DFT results

According to PET-OMat-S (machine-learned potential), Si substituting for Al (next to 2 Al and 6 Cu) in Ca2Cu7Al3 (P2/m) (1 in 6) has a substitution energy of -0.02 eV.
At the DFT (PBEsol) level, S on the Se site in FrLiHgSe2 (I-4m2) (substitution level 1/10) shows a substitution energy of -0.03 eV.
According to DFT-LDA, Al on the B site in GaBNP (Pmc2_1) (substitution level 1/8) (remark: doubtful: it includes the strain energy of another functional's geometry) has a substitution energy of -0.72 eV.
According to OFR2, Nb on the Hf site (8-fold site) in Hf5Sn3 (P6_3/mcm) (substitution level 1/20) (remark: doubtful: it includes the strain energy of another functional's geometry) has a substitution energy of 0.11 eV.
According to HSE06 hybrid DFT, Ag on the Ti site in Cr3Si-type Ti3Pt (substitution level 1/24) has a substitution energy of 0.92 eV.
According to DFT (PBEsol), Ru substituting for Co in NbCoCuIn (F-43m) (1 in 8) has a substitution energy of 0.20 eV.
According to DFT (PBEsol), Y on the Sc site in ScHfPd6 (P6_3/mmc) (substitution level 1/4) has a substitution energy of 0.11 eV.
According to PET-MAD-S 1.6 (machine-learned potential), Pt on the Ir site in L12 TaIr3 (substitution level 1/24) has a substitution energy of -0.03 eV.
According to HSE06 hybrid DFT, C on the O site in Nb6O (C2/m) (substitution level 1/4) has a substitution energy of 2.97 eV.
At the r2SCAN meta-GGA level, Ti on the Zr site in Zr2Pd9Zn (P4/mmm) (substitution level 1/4) shows a substitution energy of 0.82 eV.
At the rev-vdW-DF2 level, Nb on the vanadium site in VIr3 (Pm-3m) (substitution level 1/8) (remark: doubtful: it includes the strain energy of another functional's geometry) shows a substitution energy of -0.44 eV.
According to r²SCAN-L, Fe on the Mo site in TiNbMo2 (P4/mmm) (substitution level 1/16) (remark: doubtful: it includes the strain energy of another functional's geometry) has a substitution energy of -0.05 eV.
According to SevenNet-0 (machine-learned potential), Br on the B site in YB6 (Pm-3m) (substitution level 1/24) has a substitution energy of 3.04 eV.
According to PET-MAD-S 1.6+D3(BJ) (machine-learned potential), S on the P site (site 4 of 6) in Ga7P6As (Cm) (substitution level 1/12) has a substitution energy of -0.19 eV.
According to DFT (PBEsol), Hf on the Ti site (next to 12 Co, 2 Ta and 2 Ti) in Ti2TaMoCo8 (Pmm2) (substitution level 1/4) has a substitution energy of -0.19 eV.
At the r2SCAN meta-GGA level, In substituting for Cd (site 2 of 2) in CdZnO2 (P2) (1 in 6) shows a substitution energy of -0.65 eV.
At the DFT (PBEsol) level, Sn on the Al site in In2GaAlAs4 (R3m) (substitution level 1/4) (remark: doubtful) shows a substitution energy of 1.06 eV.
According to DFT (PBEsol), Li substituting for Ti in CaTi2O4 (Cmcm) (1 in 12) has a substitution energy of 0.08 eV.
According to DFT (PBEsol), F substituting for O in LiH2OCl (Pmma) (1 in 8) (remark: doubtful: the cell's symmetry or starting geometry may have kept it from a lower structure) has a substitution energy of 4.12 eV.
At the HSE06 hybrid DFT level, Ga substituting for Nb in fergusonite YNbO4 (C2/c) (1 in 4) shows a substitution energy of 8.11 eV.
At the AM05 level, Sc on the Ba site in tetragonal BaTiO3 (substitution level 1/8) (remark: doubtful: it includes the strain energy of another functional's geometry) shows a substitution energy of 0.54 eV.
At the PET-OMat-S (machine-learned potential) level, Cr on the Ir site in L10 VIr (substitution level 1/16) shows a substitution energy of 1.45 eV.
At the HSE06 hybrid DFT level, Ti substituting for Sc in CrB-type ScSi (Cmcm) (1 in 14) (remark: doubtful: it includes the strain energy of another functional's geometry) shows a substitution energy of 0.50 eV.
At the PET-OMat-S (machine-learned potential) level, Ga on the In site (10-fold site) in Ba4SrIn6 (P-6m2) (substitution level 1/18) shows a substitution energy of 0.07 eV.
According to r2SCAN meta-GGA, Ba substituting for K in K2B2S7 (P-1) (1 in 8) has a substitution energy of -1.04 eV.
At the DFT (PBEsol) level, Au on the In site in MgAgCuIn (F-43m) (substitution level 1/8) (remark: doubtful) shows a substitution energy of -0.54 eV.
According to r2SCAN meta-GGA, Zr on the Hf site in HfIrRhSn (I-4m2) (substitution level 1/8) has a substitution energy of 0.01 eV.
At the MACE-MPA-0 (machine-learned potential) level, C substituting for N (site 5 of 5) in In4Al2N5P (P3m1) (1 in 15) shows a substitution energy of 2.23 eV.
According to r2SCAN meta-GGA, W on the Nb site in VNb2TaC4 (P4/mmm) (substitution level 1/8) has a substitution energy of 1.52 eV.
At the DFT (PBEsol) level, vanadium on the Sn site in NiAs-type SnCu (substitution level 1/16) shows a substitution energy of 1.98 eV.
According to N12, S substituting for As (next to 4 Ti) in Ba2Ti2Fe2As4O (Fmmm) (1 in 12) (remark: doubtful: it includes the strain energy of another functional's geometry) has a substitution energy of -0.98 eV.
According to DFT (PBEsol), Li substituting for Fe in FeSi2 (P4/mmm) (1 in 8) has a substitution energy of 1.63 eV.